Simulation summary

We ran HSE06 on Ga2AsSb (Cm) and found that its theoretical band gap is 0.71 eV. In experiments on GaAs0.5Sb0.5 (alloy, F-43m), the band gap is 0.81 eV.

We ran AM05 on Ag3BiSe4 (P-43m, No. 215) and found that its formation energy is 0.00 eV/atom.

We ran r²SCAN on antiperovskite Y3SnC (keeping the Y3PbC lattice) and found that its theoretical band gap is 0.00 eV.

We ran r²SCAN on Ga3AlP4 (P-4m2) (-1.5% biaxial strain in the (001) plane) and found that its volume is 20.0 Å³/atom.